GGA-PBEsol gives BaGeP (space group P6̄m2, #187) a calculated band gap of 0.00 eV.
HSE06 gives CsRbTl₂Hg₂S₄ (space group P2, #3) (-0.5% equibiaxial strain in (001)) a calculated band gap of 2.23 eV.
HSE06 gives Pt₃NbSe₂Te₆ (space group P3m1, #156) a calculated band gap of 0.00 eV.
HISS predicts that intermetallic WPd₄ (space group I4/m, #87) (in the unit cell of WNi₄) has a calculated band gap of 0.00 eV.
HSE06 gives Al₆P₅As (space group P4̄m2, #115) (+0.8% [001] uniaxial strain) a calculated band gap of 2.10 eV.
HSE06 gives GaAlBAs₃ (space group P3m1, #156) (+3% equibiaxial strain in (0001)) a calculated band gap of 0.76 eV.
HSEsol gives intermetallic Ta₂Pb (space group I4/mmm, #139) a calculated band gap of 0.00 eV.
r2SCAN+rVV10 gives In₄Al₄SbAs₇ (space group R3m, #160) a calculated band gap of 0.00 eV.
HSE06 gives the cesium rubidium aluminum fluoride Cs₂RbAlF₆ (space group Fm3̄m, #225) a calculated band gap of 9.02 eV.
r²SCAN gives intermetallic ScMo₅ (space group C2/m, #12) (at 6 gigapascals) a calculated band gap of 0.00 eV.
TM gives AgInSe2 (space group R-3m) (-1.5% biaxial strain in the (11-20) plane) a calculated band gap of 0.00 eV. In the lab, unstrained AgInSe2 (I-42d) shows a band gap of 1.23 eV (approximate).
LDA predicts that GaAlB₂Sb₄ (space group Pmm2, #25) (+3% equibiaxial strain in (001)) has a calculated band gap of 0.00 eV.